First-principles data

## Mg2Zn5O7 (C2/m, #12), In replacing Zn (site 1 of 3), 1 in 15
r2SCAN results
lattice constant a: 10.05 Å
lattice constant b: 3.032 Å
lattice constant c: 9.111 Å
mean distance from the doped site to its 6 nearest neighbours: 2.187 Å
change in volume per atom: 2.819 %

## Li3TaNb2Co3Al3 (Cc, #9)
SG4 results
volume: 13 Å³/atom

## LiTl4F5 (I4/m), S substituting for F (2-fold site), 1 in 15
PBEsol results
net spin moment of the cell: 1 μB
largest spin moment on one atom: 0.345 μB

## Sc3Co2Si3 (Cmcm), Sb substituting for Si (next to 3 Co, 5 Sc and 1 Si), 1 in 18
r2SCAN+SOC results
remark: doubtful: it includes the strain energy of another functional's geometry
substitution energy: 0.9 eV

## NaTmS2 (R-3m, #166)
SCAN+rVV10 results
density of states within about 0.4 eV of the Fermi level: 0.364 states/eV per atom
spin polarisation near the Fermi level: -93.57 %
largest spin moment on one atom: 1.912 μB

## α-zirconium nitride chloride (Pmmn, #59), two-dimensional (2D) nanosheet, 1 layer
r2SCAN+D3(BJ) results
hole mass (harmonic mean over directions): 0.489 m_e

## Zr3NiIrPdAl3 (P-6, #174)
r2SCAN results
energy of formation: -0.9 eV/atom

## Pt4S2Se3Te3, Bi substituting for Te (site 1 of 3) in a sheet, 1 in 6
HSE06+D3(BJ) results
calculated gap between filled and empty levels: 0.000 eV

## ScZrPSe(11-20) surface (R3m, #160), 7.3 Å film
r2SCAN+rVV10 results
density of states within about 0.2 eV of the Fermi level: 0.574 states/eV per atom

## WMo2VS8 (P3m1, #156), Sb replacing S (site 4 of 8), 1 in 24
rVV10 results
density of states within about 0.4 eV of the Fermi level: 0.231 states/eV per atom
spin polarisation near the Fermi level: 2.73 %
net spin moment of the cell: 1.554 μB
largest spin moment on one atom: 0.403 μB

## ordered ZnS0.2Se0.8 (I-4, #82)
PBEsol results
mean electron mass: 0.11 m_e

## ordered Si0.75Ge0.25C (Cm, #8)
PET-MAD-S 1.6+D3(BJ) (machine-learned potential) results
volume: 11 Å³/atom